First-principles data

Crystal; Functional; Remark; Result
a single Pt adatom on Ti(0001) under 1.5% of biaxial compression; transition-state theory on RPBE with PBEsol's prefactor; not checked against measurements; "adatom hop rate per path along the easy diffusion direction at 25 °C 2.2e+08 s⁻¹; adatom hop rate per path along the easy diffusion direction at 100 °C 1.4e+09 s⁻¹; adatom hop rate per path along the easy diffusion direction at 250 °C 1.1e+10 s⁻¹; adatom hop rate per path along the easy diffusion direction at 400 °C 3.6e+10 s⁻¹"
a single Mn adatom on Ta(110) under 1.5% of biaxial tension; transition-state theory on r2SCAN+rVV10; not checked against measurements; "adatom hop rate per path along the easy diffusion direction at 25 °C 6.7e+06 s⁻¹; adatom hop rate per path along the easy diffusion direction at 100 °C 8.9e+07 s⁻¹; adatom hop rate per path along the easy diffusion direction at 250 °C 1.7e+09 s⁻¹; adatom hop rate per path along the easy diffusion direction at 400 °C 8.8e+09 s⁻¹"
a single Mn adatom on Cu(110) under 1.5% of biaxial tension; transition-state theory on RPBE with r2SCAN+rVV10's prefactor; "not checked against measurements; only a scale, as the barrier is under 3 kT"; "adatom hop rate per path along the easy diffusion direction at 250 °C 1e+11 s⁻¹; adatom hop rate per path along the easy diffusion direction at 400 °C 2e+11 s⁻¹"
sodium adatom on palladium (100); transition-state theory on PBEsol; "the same calculation in r2SCAN+rVV10 missed its lab check on barriers; only a scale, as the barrier is under 3 kT"; adatom hop rate per path along the easy diffusion direction at 400 °C 1.8e+11 s⁻¹
isolated Ta adatom on W(110) under 1.5% biaxial tensile strain; transition-state theory on PBEsol with r2SCAN+rVV10's prefactor; not checked against measurements; "adatom hop rate per path along the easy diffusion direction at 25 °C 0.095 s⁻¹; adatom hop rate per path along the easy diffusion direction at 100 °C 42 s⁻¹; adatom hop rate per path along the easy diffusion direction at 250 °C 44000 s⁻¹; adatom hop rate per path along the easy diffusion direction at 400 °C 2.1e+06 s⁻¹"
isolated Ir adatom on Ag(111) under 1.5% biaxial tensile strain; transition-state theory on PBEsol with r2SCAN+rVV10's prefactor; "not checked against measurements; functionals disagree on its spin; only a scale, as the barrier is under 3 kT"; "adatom hop rate per path along the easy diffusion direction at 25 °C 1.3e+11 s⁻¹; adatom hop rate per path along the easy diffusion direction at 100 °C 2.2e+11 s⁻¹; adatom hop rate per path along the easy diffusion direction at 250 °C 3.9e+11 s⁻¹; adatom hop rate per path along the easy diffusion direction at 400 °C 5.3e+11 s⁻¹"
isolated F adatom on the bare GaAs(110) surface; transition-state theory on rev-vdW-DF2 with r2SCAN+rVV10's prefactor; "the same calculation in r2SCAN+rVV10 missed its lab check on barriers; the prefactor is assumed, and may be tenfold off"; "adatom hop rate per path along the easy diffusion direction at 25 °C 70 s⁻¹; adatom hop rate per path along the easy diffusion direction at 100 °C 12000 s⁻¹; adatom hop rate per path along the easy diffusion direction at 250 °C 4.1e+06 s⁻¹; adatom hop rate per path along the easy diffusion direction at 400 °C 1e+08 s⁻¹"
a single Sb adatom on monolayer 1T-PtSe2; transition-state theory on r2SCAN+rVV10; "this method missed its lab check on barriers; may depend on the cell and k-mesh; the prefactor is assumed, and may be tenfold off"; "adatom hop rate per path along the easy diffusion direction at 25 °C 1.5 s⁻¹; adatom hop rate per path along the easy diffusion direction at 100 °C 630 s⁻¹; adatom hop rate per path along the easy diffusion direction at 250 °C 690000 s⁻¹; adatom hop rate per path along the easy diffusion direction at 400 °C 3.6e+07 s⁻¹"
adsorbed Mg monomer on Ru(0001) with a complete H adlayer occupying the threefold fcc sites; transition-state theory on rev-vdW-DF2 with r2SCAN+rVV10's prefactor; the same calculation in r2SCAN+rVV10 missed its lab check on barriers; "adatom hop rate per path along the easy diffusion direction at 25 °C 180000 s⁻¹; adatom hop rate per path along the easy diffusion direction at 100 °C 6.3e+06 s⁻¹; adatom hop rate per path along the easy diffusion direction at 250 °C 3.6e+08 s⁻¹; adatom hop rate per path along the easy diffusion direction at 400 °C 3.4e+09 s⁻¹"
zirconium adatom on molybdenum (211); transition-state theory on r2SCAN+rVV10; "this method missed its lab check on barriers; the slab's magnetism may be an artefact"; "adatom hop rate per path along the easy diffusion direction at 25 °C 320000 s⁻¹; adatom hop rate per path along the easy diffusion direction at 100 °C 7.8e+06 s⁻¹; adatom hop rate per path along the easy diffusion direction at 250 °C 2.9e+08 s⁻¹; adatom hop rate per path along the easy diffusion direction at 400 °C 2.2e+09 s⁻¹"
isolated Ir adatom on Au(111) under 3% biaxial tensile strain; transition-state theory on PBEsol with r2SCAN+rVV10's prefactor; "not checked against measurements; the adatom is metastable, as it's lower once it enters or rearranges the surface; functionals disagree on its spin"; "adatom hop rate per path along the easy diffusion direction at 25 °C 1.6e+09 s⁻¹; adatom hop rate per path along the easy diffusion direction at 100 °C 7.2e+09 s⁻¹; adatom hop rate per path along the easy diffusion direction at 250 °C 4e+10 s⁻¹; adatom hop rate per path along the easy diffusion direction at 400 °C 1.1e+11 s⁻¹"
titanium adatom on iridium (110); transition-state theory on r2SCAN+rVV10 with PBEsol's prefactor; "this method missed its lab check on barriers; the program warned about an electronic state; the slab's magnetism may be an artefact"; "adatom hop rate per path along the easy diffusion direction at 25 °C 140000 s⁻¹; adatom hop rate per path along the easy diffusion direction at 100 °C 3.9e+06 s⁻¹; adatom hop rate per path along the easy diffusion direction at 250 °C 1.7e+08 s⁻¹; adatom hop rate per path along the easy diffusion direction at 400 °C 1.4e+09 s⁻¹"
boron adatom on platinum (100); transition-state theory on RPBE; "the same calculation in r2SCAN+rVV10 missed its lab check on barriers; the saddle lies beneath the surface; the prefactor is assumed, and may be tenfold off"; "adatom hop rate per path along the easy diffusion direction at 25 °C 2.7e-08 s⁻¹; adatom hop rate per path along the easy diffusion direction at 100 °C 0.00041 s⁻¹; adatom hop rate per path along the easy diffusion direction at 250 °C 27 s⁻¹; adatom hop rate per path along the easy diffusion direction at 400 °C 13000 s⁻¹"
a single Al adatom on bare rutile TiO2(110); transition-state theory on HSE06//r2SCAN+rVV10 with r2SCAN+rVV10's prefactor; "the same calculation in r2SCAN+rVV10 missed its lab check on barriers; the adatom is metastable, as it's lower once it enters or rearranges the surface; the program warned about an electronic state; may depend on the cell and k-mesh; depends on the slab's thickness"; "adatom hop rate per path along the easy diffusion direction at 25 °C 1.7e+10 s⁻¹; adatom hop rate per path along the easy diffusion direction at 100 °C 9.4e+10 s⁻¹; adatom hop rate per path along the easy diffusion direction at 250 °C 6.9e+11 s⁻¹; adatom hop rate per path along the easy diffusion direction at 400 °C 2.1e+12 s⁻¹"
a single S adatom on Os(0001); transition-state theory on r2SCAN+rVV10; this method missed its lab check on barriers; "adatom hop rate per path along the easy diffusion direction at 25 °C 210 s⁻¹; adatom hop rate per path along the easy diffusion direction at 100 °C 27000 s⁻¹; adatom hop rate per path along the easy diffusion direction at 250 °C 6.9e+06 s⁻¹; adatom hop rate per path along the easy diffusion direction at 400 °C 1.5e+08 s⁻¹"
single Mg_ad on Si(111) with all top-layer Si atoms singly Cl-terminated; transition-state theory on rev-vdW-DF2 with r2SCAN+rVV10's prefactor; "the same calculation in r2SCAN+rVV10 missed its lab check on barriers; the adatom is metastable, as it's lower once it enters or rearranges the surface"; "adatom hop rate per path along the easy diffusion direction at 25 °C 8e+07 s⁻¹; adatom hop rate per path along the easy diffusion direction at 100 °C 7.6e+08 s⁻¹; adatom hop rate per path along the easy diffusion direction at 250 °C 9.8e+09 s⁻¹; adatom hop rate per path along the easy diffusion direction at 400 °C 4.1e+10 s⁻¹"